According to DFT (r2SCAN), Mo$_{2}$VO$_{6}$ (P4$_{2}$/mnm, no. 136) has an atomic volume of 11 Å³/atom. According to DD-r2SCANH with spin-orbit coupling, AlCuSeS (I2$_{1}$2$_{1}$2$_{1}$, no. 24) has a theoretical bandgap of 2.9 eV. According to r2SCAN+rVV10, the (310) facet of silicon dichloride (SiCl$_{2}$) (Cmcm, no. 63) (remark: perhaps lowered by a distortion) has a surface energy γ of 0.1 J/m^2. At the DFT (r2SCAN) level, Os$_{7}$W$_{2}$Ti$_{8}$Si$_{2}$ (I4/mmm, no. 139) shows an E$_{form}$ of -0.7 eV atom⁻¹. At the DFT (r2SCAN) level, TiYbLaN$_{3}$ (C2/c, no. 15) shows an E$_{form}$ of -1.6 eV atom⁻¹. At the DFT (r2SCAN) level, ScRbF$_{4}$ (Cmc2$_{1}$, no. 36) shows an atomic volume of 17 Å³/atom. At the DFT (r2SCAN) level, Co$_{2}$ZrHfLi$_{2}$Si$_{2}$ (P$\bar{4}$m2, no. 115) shows a modulus of elasticity in shear of 95 GPa and a modulus of elasticity in tension of 236 GPa. According to r2SCAN+rVV10, SnCs$_{3}$Po$_{3}$ (C2/m, no. 12) has a magnetization M of 0.0 μ_B/atom.